First-principles data

* CoMn3O8 (P63mc): r²SCAN+U me* in the ab plane 9.5 m₀, conduction-band effective mass along c 3.5 m₀